Computed values

| formula | case | theory | remark | change in work function after coating, taken as the vacuum-level step with band bending neglected [eV] |
|---|---|---|---|---|
| bare (010) facet of the β polymorph of Ga₂O₃ | ordered monolayer of the carboxylic acid C19H38O2 (R-COOH → RCOO* + H*, R = octadecyl, H* on a surface anion), 2.91 molecules per nm², 2 per cell | r²SCAN+rVV10 on rev-vdW-DF2 geometries | this kind of calculation missed its lab check; such changes were mostly too negative | -1.52 |